{"compound": "Pd5Si3", "space_group": "Pnma", "system": "no spin", "method": "r²SCAN", "formation enthalpy [eV per atom]": -0.55}
{"compound": "AuGaTe2", "space_group": "I-42m", "method": "r2SCANh", "formation enthalpy [eV per atom]": -0.29}